- Zn$_{4}$Ni$_{3}$Mg in P4/mmm: r2SCAN meta-GGA electrons per atom (filled shells, Ni 3d) 9.1, band centre from the Fermi level (filled shells, Ni 3d) -1.82 eV, electrons per atom (filled shells, Zn 3d) 10, band centre from the Fermi level (filled shells, Zn 3d) -7.63 eV